wurtzite zinc oxide, Rh dopant on a Zn site (RhZn), charge +1, spin 1, about C3v symmetry, nucleus: Zn with 4 O at 1.96 to 1.97 Å, 3.34 Å from the atom with the most spin, mean of 6 alike by DFT-HSE06 => quadrupole coupling eQVzz/h of ⁶⁷Zn 6.17 MHz, field-gradient asymmetry η 0.21, net spin on the atom (in its Voronoi cell) 0.006 electrons, net p spin on the atom (in its PAW sphere) 0.001 electrons, net d spin on the atom (in its PAW sphere) 0.005 electrons
wurtzite aluminum nitride (space group No. 186), Li–Zn defect pair (LiAl–ZnAl), charge -1, spin 1, about Cs symmetry, nucleus: Zn with 4 N at 1.98 to 2.04 Å, part of the defect, 3.16 Å from the atom with the most spin by r2SCAN on HSE06 geometries => quadrupole coupling eQVzz/h of ⁶⁷Zn 15.4 MHz, net spin on the atom (in its Voronoi cell) 0.028 electrons
monoclinic gallium oxide, In–Zn defect pair (InGa–ZnGa), charge 0, spin 1/2, on the Ga site with 4 O at a mean 1.84 Å and the Ga site with 6 O at a mean 2.00 Å, about Cs symmetry, nucleus: Zn with 4 O at 1.88 to 2.02 Å, part of the defect, 2.02 Å from the atom with the most spin by PBEsol on HSE06 geometries => quadrupole coupling eQVzz/h of ⁶⁷Zn 22.0 MHz, net spin on the atom (in its Voronoi cell) 0.050 electrons
hexagonal gallium nitride, Zn–F defect pair (Zn_Ga–F_i), charge -1, spin 1/2, about Cs symmetry, nucleus: Zn with 3 N at 1.95 to 2.02 Å and 1 F at 1.96 Å, part of the defect, 2.91 Å from the atom with the most spin by r2SCAN on HSE06 geometries => quadrupole coupling eQVzz/h of ⁶⁷Zn 50.3 MHz, net spin on the atom (in its Voronoi cell) 0.003 electrons
corundum (alumina), Zn–H defect pair (Zn_Al–H_i), charge +1, spin 1/2, about C1 symmetry, nucleus: Zn with 4 O at 1.83 to 2.23 Å and 1 H at 2.03 Å, part of the defect, 2.59 Å from the atom with the most spin by PBEsol on HSE06 geometries => quadrupole coupling eQVzz/h of ⁶⁷Zn 43.8 MHz, net spin on the atom (in its Voronoi cell) 0.027 electrons
InGaZnO4 (IGZO) (space group No. 10), Li–Li defect pair (LiZn–LiZn), Ga and Zn ordered in rows, charge -1, spin 1/2, about Cs symmetry, nucleus: Zn with 4 O at 1.96 to 2.03 Å, 4.11 Å from the atom with the most spin, mean of 2 alike by PBEsol on HSE06 geometries => quadrupole coupling eQVzz/h of ⁶⁷Zn -7.88 MHz, net spin on the atom (in its Voronoi cell) 0.004 electrons